First-principles data

Calculations on Pd6CuGa (P4/mmm) with r2SCAN meta-GGA yield a unscreened plasma energy of free electrons of 5.52 eV, a plasmonic quality −ε1/ε2 at 633 nm of 0.61, a sunlight absorbed by an opaque piece of 30 %, a daylight through a 10 nm film of 26 %, a width of hyperbolic range of 0.00 eV and a mean interband ε2 from 800 to 2500 nm of 44. With r2SCAN meta-GGA, we obtain for Ga1 Pt1 Sc1 Si1 (C2/m, no. 12) a unscreened plasma energy of free electrons of 3.69 eV, a least unscreened plasma energy over polarisations of 3.46 eV, a lowest plasmon of 17.01 eV, a sunlight absorbed by an opaque piece of 47 %, a daylight through a 10 nm film of 21 % and a width of hyperbolic range of 0.00 eV. With r2SCAN+rVV10, we obtain for Bi1 Ga1 In2 (P2$_{1}$/m, no. 11) a unscreened plasma energy of free electrons of 7.37 eV, a least unscreened plasma energy over polarisations of 5.98 eV, a lowest plasmon of 11.94 eV, a plasmonic quality −ε1/ε2 at 633 nm of 1.2, a sunlight absorbed by an opaque piece of 18 % and a daylight through a 10 nm film of 13 %. With r2SCAN meta-GGA, we obtain for Eu3Ag2 (P4/mbm) a unscreened plasma energy of free electrons of 2.55 eV, a least unscreened plasma energy over polarisations of 2.32 eV, a lowest plasmon of 8.85 eV, a plasmonic quality −ε1/ε2 at 633 nm of 0.55, a sunlight absorbed by an opaque piece of 39 % and a daylight through a 10 nm film of 40 %. With r2SCAN meta-GGA, we obtain for Ag2 Au5 La5 (C2/m, no. 12) a unscreened plasma energy of free electrons of 2.97 eV, a least unscreened plasma energy over polarisations of 2.27 eV, a lowest plasmon of 11.51 eV, a plasmonic quality −ε1/ε2 at 633 nm of 0.71, a sunlight absorbed by an opaque piece of 37 % and a daylight through a 10 nm film of 39 %. With r2SCAN meta-GGA, we obtain for La3 Sc1 Si2 (Immm, no. 71) a unscreened plasma energy of free electrons of 2.31 eV, a least unscreened plasma energy over polarisations of 1.78 eV, a lowest plasmon of 13.04 eV, a sunlight absorbed by an opaque piece of 48 %, a daylight through a 10 nm film of 29 % and a width of hyperbolic range of 0.00 eV. With r2SCAN+rVV10, we obtain for Bi4 Ga1 Sr4 (P4$_{2}$/nmc, no. 137) a unscreened plasma energy of free electrons of 1.84 eV, a least unscreened plasma energy over polarisations of 1.76 eV, a lowest plasmon of 11.93 eV, a sunlight absorbed by an opaque piece of 67 %, a daylight through a 10 nm film of 41 % and a width of hyperbolic range of 0.00 eV. Calculations on Pd5 Pt6 Zn1 (Immm, no. 71) with r2SCAN meta-GGA yield a unscreened plasma energy of free electrons of 4.78 eV, a least unscreened plasma energy over polarisations of 4.43 eV, a plasmonic quality −ε1/ε2 at 633 nm of 0.95, a sunlight absorbed by an opaque piece of 23 %, a daylight through a 10 nm film of 20 % and a width of hyperbolic range of 0.00 eV. With r2SCAN+rVV10, we obtain for Nb2 Pt1 S4 Se2 (C2/m, no. 12) a unscreened plasma energy of free electrons of 2.38 eV, a least unscreened plasma energy over polarisations of 0.35 eV, a lowest plasmon of 21.57 eV, a sunlight absorbed by an opaque piece of 64 %, a daylight through a 10 nm film of 45 % and a width of hyperbolic range of 0.73 eV. Calculations on Ca2 Ni3 Rh1 Si4 (P$\bar{4}$m2, no. 115) with r2SCAN meta-GGA yield a unscreened plasma energy of free electrons of 4.33 eV, a least unscreened plasma energy over polarisations of 2.74 eV, a lowest plasmon of 16.99 eV, a plasmonic quality −ε1/ε2 at 633 nm of 0.39, a sunlight absorbed by an opaque piece of 38 % and a daylight through a 10 nm film of 33 %. Calculations on Ge4 In1 Ni2 Y4 (C2/m, no. 12) with r2SCAN meta-GGA yield a unscreened plasma energy of free electrons of 2.52 eV, a least unscreened plasma energy over polarisations of 2.07 eV, a lowest plasmon of 15.09 eV, a sunlight absorbed by an opaque piece of 49 %, a daylight through a 10 nm film of 24 % and a width of hyperbolic range of 0.00 eV. Calculations on Pt2 Sc2 Zn15 (R$\bar{3}$m, no. 166) with r2SCAN meta-GGA yield a unscreened plasma energy of free electrons of 4.28 eV, a least unscreened plasma energy over polarisations of 3.91 eV, a lowest plasmon of 13.17 eV, a plasmonic quality −ε1/ε2 at 633 nm of 0.42, a sunlight absorbed by an opaque piece of 33 % and a daylight through a 10 nm film of 28 %.